First-principles data

| Crystal | Space group | System | Theory | Result |
|---|---|---|---|---|
| SnPbSSe | R3m | - | SevenNet-0 (machine-learned potential) | mean atomic volume 28 Å^3/atom |
| V5Al | Cmmm | at 5 GPa | r²SCAN | largest Al–ligand distance in the first coordination shell 3.022 Å; volumetric change -2.643 % |
| PtSi4C4Sn | P3m1 | +1% biaxial strain in the (11-20) plane | r²SCAN | unit-cell parameter a 3.205 Å; cell parameter along the c axis 14.64 Å; ρ_calc 6.093 g/cc; mean nearest-neighbor separation 1.944 Å; shortest bond length from C to its first coordination sphere 1.847 Å; largest C–ligand distance in the first coordination shell 1.964 Å |
| NaAsS2 | Pm | - | AK13 | orientationally averaged effective hole mass (harmonic average) 0.437 m_0 |
| ordered Ga0.5Al0.5P | P-4m2 | under biaxial strain of +0.5% in the (001) plane | TPSS | mean atomic volume 21 Å^3/atom |
| ZnNiIrNb | I-4m2 | - | HSE | mean atomic volume 14 Å^3/atom |
| La2PtAu | R-3m | - | PET-OMat-S (machine-learned potential) | lowest Γ-point phonon frequency excluding acoustic modes (imaginary reported as negative) 66.22 cm⁻¹ |
| MgB2SiN4 | I-42m | - | HSE | theoretical band-gap energy 4.3 eV |